According to EAM (force field), TaCo2Al5 [I4/mmm] (remark: doubtful: it relaxed to a cell whose proportions differ from the given one's by over 8%) has an atomic volume of 15.1 A^3/atom. At the DFT (PBEsol) level, Ag4TiGeS6 [Cm] (at 8 GPa) shows an atomic volume of 17.2 A^3/atom. According to MS-PBEl, PtMn$_{2}$Cr [Fm-3m, cubic] (remark: doubtful) has an atomic volume of 14.4 A^3/atom. At the r2SCAN meta-GGA level, Ta$_{2}$ScLuO$_{8}$ [P2, monoclinic] (biaxial ε$_{∥}$ = -0.75%, (100) plane) shows an atomic volume of 12.0 A^3/atom.